DFT results

compound	theory	remark	thermochemical threshold energy at 0 K [eV]
electron-attachment-induced cleavage of vapor-phase MoOBr2 into neutral MoBr2 and the atomic oxygen anion	CCSD(T)//ωB97X-D3(BJ)	not checked against measurements; some of this molecule's thresholds have a large triples correction	5.39
gas-phase ion-pair formation e⁻ + Ta(NtBu)H3 → Ta(NtBu)H2⁺ + H⁻ + e⁻	ωB97M-V//ωB97X-D3(BJ)	not checked against measurements	9.64